When Na2Cu3(SeO3)4·4H2O (P21/c) is calculated with DFT-HSE06, the sizes of the largest moments within atomic spheres (Cu) is 0.78 μB. We ran DFT-r2SCAN on Y2Fe3Al14 (P63/mmc) and found that its field gradient Vzz (Fe) is -2.92 ×10²¹ V/m² and its field gradient's asymmetry (Fe) is 0.55.